Relaxed structures from a DFT study of Ta on Hf's site next to interstitial O in HfZrO4 (Pc); polar orthorhombic phase, Hf and Zr in alternate (001) planes

They can include metastable forms, forms that only their symmetry keeps from distorting, and reference structures, such as a clean host or a free molecule. Many lattices were held, and may come from another functional. Learned potentials proposed many of the starting structures, and made any amorphous part.

A supercell with the defect (23 Hf, 97 O, 1 Ta and 24 Zr atoms, charge -2, net moment 1 μB), relaxed in HSE06:
145
Lattice="-5.2731 -10.1022 5.0861 -5.25 5.0511 -10.1482 5.2808 -5.0511 -10.1641" pbc="T T T"
Zr -0.155 -1.167 -17.78
O -1.441 -4.946 -16.481
O -1.38 0.181 -16.499
O -0.716 -2.219 -15.947
Hf 0.168 -3.898 -15.227
Hf -2.421 -1.16 -15.21
Ta -4.836 -8.804 -15.091
Hf -2.482 -6.458 -15.115
O -3.857 -5.295 -13.973
O -1.194 -4.892 -13.968
O -1.162 0.181 -13.969
O -3.8 -0.168 -13.95
O -4.531 -2.883 -13.406
O 0.697 -2.879 -13.431
O -1.919 -2.183 -13.407
O -4.686 -8.013 -13.151
O -1.937 -7.082 -13.108
Zr -2.782 -8.934 -12.683
Zr -5.435 -6.212 -12.651
Zr -2.767 -3.906 -12.709
Zr 2.493 -3.867 -12.705
Zr -0.14 -1.187 -12.689
Zr -2.785 1.22 -12.667
Zr -0.121 -6.231 -12.645
O 3.815 -4.918 -11.501
O -4.008 -10.303 -11.381
O -1.376 -9.92 -11.403
O -4.026 -5.223 -11.404
O 1.226 -5.209 -11.397
O -1.383 -4.825 -11.387
O -4.037 -0.153 -11.396
O -1.419 0.194 -11.42
O -3.336 -2.847 -10.879
O 1.895 -2.843 -10.892
O -5.961 -2.192 -10.902
O -0.704 -2.167 -10.857
O -3.352 2.258 -10.868
O -3.313 -7.927 -10.787
O -5.965 -7.221 -10.801
O -0.651 -7.212 -10.769
Hf 2.842 -6.191 -10.168
Hf -2.449 -1.168 -10.153
Hf -2.409 -11.278 -10.12
Hf -5.042 -8.92 -10.142
Hf 0.204 -8.937 -10.105
Hf -2.416 -6.238 -10.149
Hf -5.065 -3.855 -10.14
Hf 0.183 -3.861 -10.15
Hf -5.072 1.197 -10.123
O 4.093 -4.781 -8.951
O -3.803 -10.295 -8.871
O -1.148 -9.945 -8.867
O -3.809 -5.229 -8.89
O 1.456 -5.213 -8.893
O -6.446 -4.884 -8.916
O -1.183 -4.866 -8.876
O -3.819 -0.186 -8.878
O -6.444 0.183 -8.882
O -1.192 0.181 -8.909
O -7.116 -2.226 -8.455
O 3.347 -7.194 -8.36
O 0.711 -2.872 -8.351
O -1.922 -2.187 -8.361
O -1.887 -12.295 -8.308
O -4.556 -7.942 -8.316
O 0.735 -7.899 -8.348
O -7.198 -7.218 -8.336
O -1.923 -7.223 -8.322
O -4.543 -2.871 -8.334
O -4.591 2.127 -8.29
Zr -8.087 -3.837 -7.683
Zr -2.748 -8.944 -7.602
Zr 2.49 -8.912 -7.562
Zr -5.418 -6.238 -7.621
Zr -0.134 -6.229 -7.621
Zr -2.778 -3.869 -7.61
Zr 2.505 -3.863 -7.625
Zr -5.443 -1.174 -7.595
Zr -0.159 -1.188 -7.643
Zr -2.798 1.214 -7.6
Zr -0.028 -11.413 -7.482
O 1.119 -10.082 -6.368
O -6.657 -4.846 -6.378
O -8.93 -2.386 -6.42
O -1.426 0.15 -6.37
O -4.065 -10.272 -6.337
O -1.448 -9.983 -6.314
O -4.031 -5.252 -6.333
O 1.227 -5.218 -6.335
O -9.287 -5.108 -6.326
O -1.404 -4.86 -6.328
O -4.065 -0.199 -6.318
O -3.338 -7.914 -5.784
O 1.916 -7.854 -5.767
O -5.997 -7.231 -5.809
O -0.723 -7.243 -5.822
O -3.358 -2.866 -5.791
O 1.929 -2.868 -5.78
O -6.018 -2.241 -5.771
O -0.719 -2.201 -5.814
O -3.345 2.176 -5.755
O -0.764 -12.372 -5.665
Hf -2.477 -11.292 -5.056
Hf -5.1 -8.911 -5.093
Hf 0.151 -8.894 -5.06
Hf -2.442 -6.224 -5.079
Hf -7.711 -6.139 -5.055
Hf -5.077 -3.91 -5.071
Hf 0.188 -3.861 -5.069
Hf -2.455 -1.181 -5.076
O -8.166 -3.459 -4.575
O -1.19 0.168 -3.86
O -3.858 -10.281 -3.829
O -1.219 -9.906 -3.81
O -3.783 -5.222 -3.803
O -6.367 -4.968 -3.789
O -1.172 -4.877 -3.813
O -3.828 -0.19 -3.804
O -9.195 -5.406 -3.744
O -4.556 -7.926 -3.303
O -7.203 -7.247 -3.284
O -1.902 -7.237 -3.299
O -4.587 -2.876 -3.272
O 0.691 -2.856 -3.263
O -1.923 -2.182 -3.288
O -1.99 -12.215 -3.194
Zr -2.785 -8.922 -2.569
Zr -5.393 -6.264 -2.504
Zr -0.142 -6.231 -2.532
Zr -2.786 -3.848 -2.521
Zr -0.164 -1.144 -2.513
O -4.034 -10.307 -1.288
O -1.413 -9.907 -1.264
O -1.414 -4.866 -1.259
O -4.043 -5.227 -1.237
O -3.361 -7.889 -0.815
O -6.03 -7.29 -0.774
O -3.343 -2.831 -0.738
O -0.713 -2.187 -0.718
Hf -5.105 -8.957 -0.073
Hf -2.449 -11.283 -0.003
Hf -2.459 -6.228 -0.009
O -3.844 -10.294 1.25
O -3.778 -5.226 1.291
O -4.573 -7.91 1.563
